Calculated properties

| formula | system | method | remark | nuclear quadrupole coupling constant C_Q of ¹⁷O [MHz] |
|---|---|---|---|---|
| non-crystalline InGaZnO4 formed by cooling at 270 kelvin per picosecond | O atom (bonded to 2 In, 1 Ga and 1 Zn; 3.48 Å from the defect) at interstitial H (charge -1; as H on metal; nearest metals Zn at 1.6 Å, In at 1.8 Å, Ga at 2.5 Å, Zn at 3.0 Å and In at 3.2 Å) | HSE06 on r²SCAN geometries | such values missed their lab check; a learned potential made the glass; usually not the lowest form at this charge | -2.47 |